Computed values

r2SCAN predicts that HfNbSnB (P-3m1) has an average interband ε₂ between 800 and 2500 nm of 29.